With r²SCAN+rVV10, we obtain for F adsorbed on clean Mo(110), coverage 28.6 nm⁻² (surface area of 0.84 nm² per cell) (remark: a rebuilt layer, which a real surface needn't reach; from a provisional projection) a ⟨ICOHP⟩ of intact Mo–Mo back bonds prior to surface modification (lifted surface Mo bearing 4 added F) of -2.23 eV and a mean ICOHP of unbroken backbonds to Mo after surface modification (lifted surface Mo bound to 4 of the added F atoms) of -6.67 eV.